Computed values

amorphous SiO2 with 4.1 Si-CH3 per nm², HfCl4 adsorbed, 1.45 nm² cell; transition-state theory on rev-vdW-DF2//r2SCAN+rVV10 (remark: not checked against measurements; one patch of a glass that a learned potential made; the slab may have a lower form); Arrhenius activation energy of molecular desorption (250 °C) 0.65 eV; log10 of the rate constant of molecular desorption in s⁻¹ (150 °C) 9.0; log10 of the rate constant of molecular desorption in s⁻¹ (250 °C) 10.5; log10 of the rate constant of molecular desorption in s⁻¹ (350 °C) 11.5; log10 of the rate constant of molecular desorption in s⁻¹ (450 °C) 12.2